| Compound | Symmetry | System | Theory | Density of states within about 0.2 eV of the Fermi level [states/eV per atom] |
|---|---|---|---|---|
| NiZnSi | P42/mmc | - | SCAN | 0.460 |
| LiO8 | Cm | +3% shear strain between [010] and [100] | AM05 | 0.292 |
| HfWN | P31m | - | HSEsol | 0.227 |
| Sn3Si2C3 | Fmm2 | - | r2SCAN+SOC | 0.509 |